crystal & symmetry & case & method & remark & result \\
\hline
ordered W0.5Mo0.5Se1.5Te0.5 & P-3m1, trigonal & I incorporated on the Te sublattice (ITe), 1 out of 8 & TM & doubtful: it includes the strain energy of another functional's geometry & substitution energy E_sub 1.09 eV \\
In5Hf4Mg & P4/mmm, tetragonal & - & PET-OMAD-S (machine-learned potential) & doubtful: the cell is unstable against strain in DFT & elastic stiffness c44 18.75 GPa; ν_VRH 0.365; vL (polycrystal) 3.322 km/s; polycrystalline shear wave velocity 1.530 km/s; Debye temperature (elastic) 185.9 K \\